Simulation summary

CsCu4S3 [P4/mmm] | r2SCAN | volume per atom: 19 Å^3/atom
Fe(SO4)F [C2/c] | PBE | volume per atom: 13 Å^3/atom